At the DFT-r2SCAN level, the 102 O atoms in amorphous mixed oxide of indium, gallium and zinc in the atomic proportions 2:3:1 (defect-free, quenched sample 6) (remark: not checked against measurements; a learned potential made the glass) shows an atom-to-atom spread (1σ) of the initial-state O 1s shift of 0.40 eV, a lowest initial-state O 1s BE shift relative to the site average of -1.01 eV and a maximum initial-state O 1s binding-energy shift relative to the mean over these atoms of 1.09 eV.